Calculated properties

amorphous InGaZnO4 of low density (5.24 g/cm³), O atom (bonded to 1 In and 2 Ga; 2.87 Å from the defect) at an O vacancy holding two H (charge 0; as two H on metals; the missing O was bonded to 2 In and 1 Ga; nearest metals Ga at 1.8 Å, In at 2.3 Å, In at 2.4 Å, Ga at 3.2 Å and Ga at 3.4 Å) by r2SCAN (remark: such values missed their lab check; a learned potential made the glass) → ¹⁷O C_Q 5.14 MHz, asymmetry parameter of the nuclear quadrupole interaction 0.66
a-InGaZnO (In:Ga:Zn = 1:3:6), O atom (bonded to 2 Ga and 1 Zn at 1.79 to 1.96 Å), defect-free, melt-quenched sample 1 by r2SCAN (remark: such values missed their lab check; a learned potential made the glass) → ¹⁷O C_Q 4.90 MHz, asymmetry parameter of the nuclear quadrupole interaction 0.87
a-InGaZnO (In:Ga:Zn = 3:1:1), O atom (bonded to 1 In and 2 Ga at 1.81 to 2.11 Å), defect-free, melt-quenched sample 3 by HSE06 on r2SCAN geometries (remark: such values missed their lab check; a learned potential made the glass) → ¹⁷O C_Q 5.08 MHz
a-InGaZnO (In:Ga:Zn = 4:2:3), O atom (bonded to 1 In and 1 Ga; to 2 In and 1 Ga without the defect; 2.72 Å from the defect) at interstitial H (charge -1; as H on metal; nearest metals In at 1.7 Å, In at 2.1 Å, Zn at 2.9 Å, Ga at 3.0 Å and In at 3.1 Å) by HSE06 on r2SCAN geometries (remark: such values missed their lab check; a learned potential made the glass; usually not the lowest form at this charge) → ¹⁷O C_Q 4.36 MHz
a-InGaZnO (In:Ga:Zn = 2:2:1), O atom (bonded to 3 In; 3.28 Å from the defect) at interstitial H (charge -1; as H on metal; nearest metals Ga at 1.8 Å, In at 1.9 Å, Ga at 2.8 Å, In at 3.1 Å and In at 3.3 Å) by HSE06 on r2SCAN geometries (remark: such values missed their lab check; a learned potential made the glass; usually not the lowest form at this charge) → ¹⁷O C_Q 4.59 MHz
a-InGaZnO (In:Ga:Zn = 2:3:1), O atom (bonded to 2 In and 1 Ga; 3.29 Å from the defect) at interstitial H (charge -1; as H on metal; nearest metals In at 1.8 Å, In at 2.1 Å, Ga at 2.9 Å, In at 3.0 Å and Ga at 3.4 Å) by r2SCAN (remark: such values missed their lab check; a learned potential made the glass; usually not the lowest form at this charge) → ¹⁷O C_Q 4.45 MHz, asymmetry parameter of the nuclear quadrupole interaction 0.38
amorphous ternary oxide containing indium and zinc in a mole ratio of 2 to 1, O atom (neighbours In at 2.13 Å (which has 6 O), In at 2.18 Å (3 O), In at 2.22 Å (5 O), In at 2.32 Å (5 O); 2.04 Å from the defect) at an O vacancy holding one H (charge -1; as H on metal; the missing O was bonded to 3 In and 1 Zn; nearest metals In at 1.8 Å, In at 2.0 Å, Zn at 2.1 Å, In at 3.2 Å and In at 3.4 Å) by LAK on r2SCAN geometries (remark: such values missed their lab check; a learned potential made the glass; it may ionize in a larger cell; metals trap two of the electrons, and in HSE06 such forms are almost never as stable as charge +1; includes a lasting rearrangement of the glass) → ¹⁷O C_Q -2.84 MHz, asymmetry parameter of the nuclear quadrupole interaction 0.39
amorphous In-Ga-Zn oxide (In:Ga:Zn = 3:1:2), O atom (bonded to 2 In and 2 Zn; 3.76 Å from the defect) at interstitial H (charge +1; as a hydroxyl; nearest metals In at 2.6 Å, In at 2.7 Å, In at 2.7 Å, Zn at 2.9 Å and Ga at 3.0 Å) by LAK on r2SCAN geometries (remark: such values missed their lab check; a learned potential made the glass; the structure isn't a minimum in HSE06) → ¹⁷O C_Q 2.32 MHz
amorphous In-Ga-Zn oxide (In:Ga:Zn = 5:1:6), O atom (bonded to 2 In and 2 Zn; 3.06 Å from the defect) at an O vacancy (charge 0; the missing O was bonded to 1 In, 1 Ga and 1 Zn; nearest metals Zn at 1.5 Å, Ga at 1.7 Å, In at 2.7 Å, Zn at 3.2 Å and Zn at 3.4 Å) by r2SCAN (remark: such values missed their lab check; a learned potential made the glass; it may ionize in a larger cell) → ¹⁷O C_Q 2.65 MHz, asymmetry parameter of the nuclear quadrupole interaction 0.35
amorphous ternary oxide containing indium and gallium in a mole ratio of 1 to 5, O atom (bonded to 3 Ga at 1.86 to 1.97 Å), defect-free, melt-quenched sample 1 by LAK on r2SCAN geometries (remark: such values missed their lab check; a learned potential made the glass) → ¹⁷O C_Q 6.40 MHz
a-InGaZnO (In:Ga:Zn = 1:3:2), O atom (bonded to 2 In and 1 Ga; 3.59 Å from the defect) at an O vacancy (charge 0; the missing O was bonded to 2 In and 1 Ga; nearest metals Ga at 1.6 Å, In at 1.7 Å, In at 2.2 Å, Zn at 2.7 Å and Ga at 2.7 Å) by HSE06 on r2SCAN geometries (remark: such values missed their lab check; a learned potential made the glass) → ¹⁷O C_Q 5.69 MHz
amorphous ternary oxide containing indium and zinc in a mole ratio of 1 to 2, O atom (bonded to 1 In and 2 Zn; to 2 In and 2 Zn without the defect; 2.53 Å from the defect) at interstitial H (charge -1; as H on metal; nearest metals Zn at 1.7 Å, Zn at 1.8 Å, In at 2.1 Å, Zn at 3.1 Å and Zn at 3.7 Å) by r2SCAN (remark: such values missed their lab check; a learned potential made the glass; usually not the lowest form at this charge) → ¹⁷O C_Q 4.23 MHz, asymmetry parameter of the nuclear quadrupole interaction 0.17
a-InGaZnO (In:Ga:Zn = 2:1:2), O atom (bonded to 3 In and 1 Zn; 3.33 Å from the defect) at an O vacancy holding two H (charge 0; as two H on metals; the missing O was bonded to 2 In, 1 Ga and 1 Zn; nearest metals Zn at 1.9 Å, In at 2.2 Å, Ga at 2.3 Å, In at 2.6 Å and Zn at 3.1 Å) by LAK on r2SCAN geometries (remark: such values missed their lab check; a learned potential made the glass; includes a lasting rearrangement of the glass; the sign means little, as η is near 1) → ¹⁷O C_Q -1.81 MHz
amorphous In-Ga oxide (In:Ga = 1:1), O atom (bonded to 1 In and 2 Ga; 3.98 Å from the defect) at interstitial H (charge +1; as a hydroxyl; nearest metals Ga at 2.4 Å, In at 2.6 Å, In at 2.6 Å, In at 2.9 Å and In at 3.2 Å) by LAK on r2SCAN geometries (remark: such values missed their lab check; a learned potential made the glass) → ¹⁷O C_Q 5.52 MHz
amorphous ternary oxide containing gallium and zinc in a mole ratio of 1 to 2, O atom (bonded to 1 Ga and 2 Zn at 1.82 to 1.96 Å), defect-free, melt-quenched sample 1 by r2SCAN (remark: such values missed their lab check; a learned potential made the glass) → ¹⁷O C_Q 4.53 MHz, asymmetry parameter of the nuclear quadrupole interaction 0.62
amorphous ternary oxide containing indium and zinc in a mole ratio of 1 to 3, O atom (bonded to 1 In and 3 Zn at 1.91 to 2.22 Å), defect-free, melt-quenched sample 3 by HSE06 on r2SCAN geometries (remark: such values missed their lab check; a learned potential made the glass) → ¹⁷O C_Q 1.37 MHz
amorphous In-Ga-Zn oxide (In:Ga:Zn = 4:1:1), O atom (neighbours In at 2.13 Å (which has 5 O), In at 2.17 Å (6 O), In at 2.19 Å (5 O), In at 2.19 Å (6 O); 2.37 Å from the defect) at an O vacancy holding one H (charge +1; as H on metal; the missing O was bonded to 4 In; nearest metals In at 2.0 Å, In at 2.3 Å, In at 2.6 Å, In at 2.6 Å and In at 3.5 Å) by r2SCAN (remark: such values missed their lab check; a learned potential made the glass) → ¹⁷O C_Q 1.74 MHz, asymmetry parameter of the nuclear quadrupole interaction 0.49
a-InGaZnO (In:Ga:Zn = 1:4:1), O atom (bonded to 4 Ga; 2.50 Å from the defect) at interstitial H (charge +1; as a hydroxyl; nearest metals Ga at 2.4 Å, Ga at 2.6 Å, In at 2.6 Å, Ga at 2.8 Å and Ga at 2.9 Å) by LAK on r2SCAN geometries (remark: such values missed their lab check; a learned potential made the glass; includes a lasting rearrangement of the glass; the sign means little, as η is near 1) → ¹⁷O C_Q -3.32 MHz
a-InGaZnO (In:Ga:Zn = 10:1:1), O atom (bonded to 4 In at 2.10 to 2.30 Å), defect-free, melt-quenched sample 3 by HSE06 on r2SCAN geometries (remark: such values missed their lab check; a learned potential made the glass) → ¹⁷O C_Q 2.69 MHz
amorphous ternary oxide containing indium and zinc in a mole ratio of 1 to 5, O atom (bonded to 4 Zn; 2.76 Å from the defect) at an O vacancy holding one H (charge +1; as H on metal; the missing O was bonded to 1 In and 4 Zn; nearest metals Zn at 1.8 Å, Zn at 2.2 Å, In at 2.2 Å, Zn at 2.6 Å and Zn at 2.7 Å) by HSE06 on r2SCAN geometries (remark: such values missed their lab check; a learned potential made the glass) → ¹⁷O C_Q 2.03 MHz
a-InGaZnO (In:Ga:Zn = 5:1:3), O atom (bonded to 4 In; 3.46 Å from the defect) at an O vacancy (charge 0; the missing O was bonded to 2 In, 1 Ga and 1 Zn; nearest metals Ga at 1.8 Å, In at 2.1 Å, In at 2.1 Å, Zn at 2.5 Å and Ga at 3.5 Å) by r2SCAN (remark: such values missed their lab check; a learned potential made the glass) → ¹⁷O C_Q -2.23 MHz, asymmetry parameter of the nuclear quadrupole interaction 0.72
amorphous In-Ga-Zn oxide (In:Ga:Zn = 1:2:1), O atom (bonded to 2 In and 1 Ga; 2.89 Å from the defect) at interstitial H (charge +1; as a hydroxyl; nearest metals In at 2.5 Å, Ga at 2.5 Å, In at 2.6 Å, Ga at 3.0 Å and Ga at 3.0 Å) by r2SCAN (remark: such values missed their lab check; a learned potential made the glass; includes a lasting rearrangement of the glass) → ¹⁷O C_Q 5.17 MHz, asymmetry parameter of the nuclear quadrupole interaction 0.52
a-InGaZnO (In:Ga:Zn = 1:1:4), O atom (bonded to 3 Zn at 1.87 to 1.96 Å), defect-free, melt-quenched sample 2 by r2SCAN (remark: such values missed their lab check; a learned potential made the glass) → ¹⁷O C_Q 3.21 MHz, asymmetry parameter of the nuclear quadrupole interaction 0.86
amorphous In-Ga-Zn oxide (In:Ga:Zn = 2:1:1), O atom (bonded to 3 In and 1 Zn; 2.87 Å from the defect) at interstitial H (charge -1; as a hydroxyl; nearest metals In at 2.5 Å, Zn at 2.5 Å, In at 2.6 Å, In at 2.6 Å and Zn at 2.7 Å) by LAK on r2SCAN geometries (remark: such values missed their lab check; a learned potential made the glass; metals trap two of the electrons, and in HSE06 such forms are almost never as stable as charge +1) → ¹⁷O C_Q 2.69 MHz
amorphous ternary oxide containing indium and gallium in a mole ratio of 2 to 1, O atom (bonded to 1 In and 2 Ga; 2.60 Å from the defect) at interstitial H (charge -1; as H on metal; nearest metals In at 1.9 Å, In at 1.9 Å, Ga at 2.5 Å, Ga at 2.6 Å and In at 3.2 Å) by HSE06 on r2SCAN geometries (remark: such values missed their lab check; a learned potential made the glass; usually not the lowest form at this charge; includes a lasting rearrangement of the glass) → ¹⁷O C_Q 5.88 MHz
a-InGaZnO (In:Ga:Zn = 1:1:2), O atom (bonded to 2 Ga and 2 Zn; 3.11 Å from the defect) at interstitial H (charge -1; as a hydroxyl; nearest metals Zn at 2.4 Å, Ga at 2.6 Å, Ga at 2.7 Å, Zn at 3.0 Å and Ga at 3.0 Å) by r2SCAN (remark: such values missed their lab check; a learned potential made the glass; metals trap two of the electrons, and in HSE06 such forms are almost never as stable as charge +1) → ¹⁷O C_Q 1.88 MHz, asymmetry parameter of the nuclear quadrupole interaction 0.49